Simulation summary

- cubic Zr-Ta compound ZrTa₂ (Fd3̄m): r2SCAN average Zr Bader charge 1.26 e, average Ta Bader charge -0.63 e
- cubic ytterbium rhodium arsenide Yb₄Rh₇As₆ (Im3̄m): r2SCAN density of states at the Fermi level 1.45 per eV per atom
- monoclinic C₄H₅AgN₂ (P2₁/c): r²SCAN+rVV10 electron DOS mass mde 3.9 m₀, conduction band effective density of states Nc at 300 K 2e+20 cm⁻³, E_CB2 − E_CB1 0.00 eV, effective mass of holes 3.1 m₀, density of states effective mass of holes 3.5 m₀, effective valence band density of states (300 K) 1.6e+20 cm⁻³
- orthorhombic titanium gallium oxide Ti₃GaO (Cmcm): r2SCAN reflectance at 450 nm 49 %, reflectance at 550 nm 52 %, reflectance at 633 nm 52 %, reflectance at 650 nm 52 %